Simulation summary

Compound & Space group & Case & Functional & Remark & Result \\
\hline
HfTeH2 & R3m & neutral H vacancy (site 2 of 2), 64-atom cell, from the pure elements & r2SCAN meta-GGA & - & formation energy 0.31 eV \\
hexagonal AlZn$_3$V$_3$(0001) surface & P6$_3$/m & 4.3 Å film & r2SCAN meta-GGA & - & surface energy 1.74 J/m² \\
monoclinic TiZrN(001) surface & C2/m & 9.9 Å film & vdW-DF-C09 & - & density of states within about 0.2 eV of the Fermi level 0.998 states/eV per atom \\
orthorhombic PbO$_2$(100) surface & Pnma & 4.1 Å film & HSEsol+SOC & - & ionization energy 8.04 eV \\
tetragonal ZnCd$_4$Te$_5$ & I$\bar{4}$ & - & DFT (PBEsol) & - & elastic constant C13 36.55 GPa; elastic constant C33 56.12 GPa; elastic constant C44 21.79 GPa; Poisson's ratio (Hill average) 0.337; longitudinal speed of sound in a polycrystal 3.309 km/s; transverse speed of sound in a polycrystal 1.641 km/s \\
matlockite-type BaFI & P4/nmm & - & PBEsol+D3 & - & formation energy -3.29 eV per atom \\
orthorhombic Al$_5$PAsSb$_3$(010) surface & Imm2 & 8.4 Å film & HSE12 & - & theoretical smallest direct gap 1.690 eV \\
pseudobrookite TiSc$_2$O$_5$(001) surface & - & 15.0 Å film & r2SCAN meta-GGA & - & electron affinity 4.09 eV \\
2H-Ge & - & substitutional Be impurity (Be$_\text{Ge}$), 25% Be & mBJ & - & reflectance at 589 nm 36.29 %; refractive index at 589 nm 1.103; extinction coefficient at 589 nm 1.582; refractive index at 193 nm 1.115; extinction coefficient at 193 nm 2.396 \\
trigonal In$_2$AgSc$_3$ & P$\bar{3}$m1 & Ag-site Zn (Zn$_\text{Ag}$), 1 in 6 & r²SCAN+SOC & doubtful: it includes the strain energy of another functional's geometry & substitution energy -0.11 eV \\
rhombohedral ScYAsTe & R3m & - & DFT-LDA & - & density of states within about 0.2 eV of the Fermi level 0.557 states/eV per atom; mean Fermi velocity 3.433 10⁵ m/s \\
monoclinic Hf$_2$S$_3$Te & Pm & ultrathin sheet, 1 layer & r²SCAN+rVV10 & doubtful: it includes the strain energy of another functional's geometry & formation energy -1.58 eV per atom \\
Ta5Rh & Cmmm & - & r²SCAN+SOC & - & density of states within about 0.2 eV of the Fermi level 0.681 states/eV per atom \\
Sn$_5$GeS$_6$ & - & ultrathin sheet & MACE-MPA-0 (machine-learned potential) & - & energy of mixing from GeS and SnS as such sheets 1.067 meV/atom \\
tetragonal Bi$_2$Ca$_5$O$_2$ & P4/mmm & - & DFT-LDA & - & elastic Debye temperature 316.9 K \\
tetragonal ZnAuPt$_2$ & P4/mmm & - & DFT-LDA & - & density of states within about 0.4 eV of the Fermi level 0.434 states/eV per atom \\
trigonal CoRh$_2$(10$\bar{1}$0) surface & P$\bar{3}$m1 & 9.1 Å film & HSE06 hybrid DFT & - & theoretical band gap 0.00 eV \\
VMoP2 & P-3m1 & - & PET-MAD-S 1.6 (machine-learned potential) & - & elastic constant C44 243.0 GPa; Poisson's ratio (Hill average) 0.190; longitudinal speed of sound in a polycrystal 8.083 km/s; transverse speed of sound in a polycrystal 5.001 km/s; elastic Debye temperature 684.0 K \\
tetragonal Nb$_4$O$_5$(001) surface & P4$_2$/nmc & 9.6 Å film & r²SCAN+SOC & - & density of states within about 0.2 eV of the Fermi level 0.349 states/eV per atom \\
orthorhombic RhWNb$_{14}$ & Cmmm & neutral interstitial C atom (C$_\text{i}$), 32-atom cell & r2SCAN meta-GGA & - & density of states within about 0.4 eV of the Fermi level 0.902 states/eV per atom \\
orthorhombic Ag$_2$SiS$_3$(100) surface & Cmc2$_1$ & 11.4 Å film & DFT (PBEsol) & - & ionization energy 5.72 eV \\
tetragonal Ag$_4$HfSc & P4/mmm & neutral antisite Ag on the Sc sublattice (Ag$_\text{Sc}$), 24-atom cell & r2SCAN meta-GGA & - & mean outward shift of the defect site's first shell of neighbours -0.006 Å; largest shift of a host atom 0.011 Å \\
orthorhombic Nb$_2$CN(100) surface & Imm2 & 7.4 Å film & r2SCAN meta-GGA & - & work function 4.05 eV \\
trigonal ThFr$_2$I$_6$(10$\bar{1}$0) surface & P$\bar{3}$m1 & 7.3 Å film & HISS & - & ionization energy 6.55 eV \\